Simulation summary

compound & symmetry & case & method & result \\
\hline
TiMnRhGe & F-43m & +0.8% biaxial strain in the (001) plane & LDA & lowest zone-center optical phonon frequency (negative if imaginary) 214.9 cm-1 \\
RuAlO$_{4}$ & P2$_{1}$/c & - & CHGNet 0.3.0 (machine-learned potential) & lowest zone-center optical phonon frequency (negative if imaginary) 133.7 cm-1 \\
SrMgCu$_{2}$Ag$_{2}$ & P-3m1 & - & PET-OMAD-S (machine-learned potential) & lowest zone-center optical phonon frequency (negative if imaginary) 60.08 cm-1 \\
Al2C & P-3m1 & on the lattice of Al2B & PET-OMat-S (machine-learned potential) & lowest zone-center optical phonon frequency (negative if imaginary) -303.6 cm-1 \\
Ti$_{3}$ZrRu$_{4}$ & Pmmm & - & PBEsol & lowest zone-center optical phonon frequency (negative if imaginary) 108.7 cm-1; electron-phonon coupling constant λ 0.159; electron mean free path at 300 K 28.66 nm \\
CuAl2-type In2Cu & I4/mcm & - & MACE-MPA-0 (machine-learned potential) & lowest zone-center optical phonon frequency (negative if imaginary) 60.81 cm-1 \\
MgZn$_{5}$S$_{6}$ & Pmm2 & - & PBEsol & lowest zone-center optical phonon frequency (negative if imaginary) 54.29 cm-1; mean clamped-ion dielectric constant 5.722; average lattice thermal conductivity at 300 K 19.63 W/(m·K); isotopically pure lattice thermal conductivity κ$_{pure}$ at 300 K, averaged over x, y and z 20.56 W/(m·K); static refractive index n(0) averaged over directions 2.392 \\
Ba3HfZr2O9 & P-3m1 & +3.38% shear strain between [0001] and [11-20] & r2SCAN & lowest zone-center optical phonon frequency (negative if imaginary) 85.93 cm-1 \\